DFT results

Q: What does r²SCAN give for Ni$_{14}$IrGe (No. 38)?
A: The main component V$_{zz}$ of the EFG tensor at Ir is -7.72 ×10²¹ V/m², the asymmetry parameter of the electric field gradient at Ir is 0.03, the abs(C$_Q$) for Ir is 152 MHz and the highest pure quadrupole resonance frequency of iridium is 76.1 MHz.

Task: estimate the r²SCAN result for Cu$_4$AuAl (No. 12).
Answer: main component V$_{zz}$ of the EFG tensor at Au 5.19 ×10²¹ V/m², asymmetry parameter of the electric field gradient at Au 0.64, abs(C$_Q$) for Au 68.7 MHz and highest pure quadrupole resonance frequency of gold 36.6 MHz

Q: What does r²SCAN give for 2H delafossite AuAlO$_2$?
A: The main component V$_{zz}$ of the EFG tensor at Au is -12.7 ×10²¹ V/m², the asymmetry parameter of the electric field gradient at Au is 0.00, the abs(C$_Q$) for Au is 169 MHz and the highest pure quadrupole resonance frequency of gold is 84.3 MHz.

Task: estimate the r²SCAN result for NiPtCu (No. 107).
Answer: main component V$_{zz}$ of the EFG tensor at Pt 6.93 ×10²¹ V/m² and asymmetry parameter of the electric field gradient at Pt 0.00

Q: What does r²SCAN give for Ba$_2$Pt$_6$GaSi (No. 166)?
A: The main component V$_{zz}$ of the EFG tensor at Pt is 25.2 ×10²¹ V/m² and the asymmetry parameter of the electric field gradient at Pt is 0.94.

Task: estimate the r²SCAN result for Y$_3$Ir$_2$AuIn$_3$ (No. 189).
Answer: main component V$_{zz}$ of the EFG tensor at Au 12.4 ×10²¹ V/m², asymmetry parameter of the electric field gradient at Au 0.00, abs(C$_Q$) for Au 164 MHz and highest pure quadrupole resonance frequency of gold 81.8 MHz

Q: What does r²SCAN give for PdCu6Au (P-6m2)?
A: The main component V$_{zz}$ of the EFG tensor at Au is 4.37 ×10²¹ V/m² and the asymmetry parameter of the electric field gradient at Au is 0.00.

Task: estimate the r²SCAN result for Ba$_4$Pd$_3$Pt (No. 25).
Answer: main component V$_{zz}$ of the EFG tensor at Pt 18.0 ×10²¹ V/m² and asymmetry parameter of the electric field gradient at Pt 0.72